Simulation summary

r²SCAN+rVV10 predicts that amorphous 40.4ZnO-31.9GeO$_{2}$-21.3WO$_{3}$-6.4Ga$_{2}$O$_{3}$ (mol%) (remark: a learned potential made the glass) has a density of 5.36 g/cm³.